| compound | space group | case | functional | result |
|---|---|---|---|---|
| SiC | P63mc | P on C's site at the Si core of the basal 90° Shockley partial, 4H polytype, Burgers vector 1/3⟨1-100⟩, line along ⟨11-20⟩, glide plane (0001), core structure: glide set, with the double-period reconstruction, one defect per 12.3 Å of line | r2SCAN | distance between P and its closest neighboring atom at the core, charge +1 2.18 Å; Löwdin charge on P at the dislocation core in charge state +1 -0.16 e; distance r from the core center, most stable site, charge state +1 3.1 Å; excess Voronoi volume of its most stable site in the clean dislocation core, for charge state +1 13.0 % |
| gallium nitride (GaN) | P6_3mc, hexagonal | P_N at the perfect basal screw dislocation, Burgers vector 1/3⟨11-20⟩, line along ⟨11-20⟩, core structure: shuffle set, in the middle of a six-membered ring, one defect per 12.7 Å of line | r2SCAN | distance between P and its closest neighboring atom at the core, charge 0 2.26 Å; Löwdin charge on P at the dislocation core in charge state 0 -0.22 e; distance r from the core center, most stable site, charge state 0 1.4 Å; excess Voronoi volume of its most stable site in the clean dislocation core, for charge state 0 3.2 % |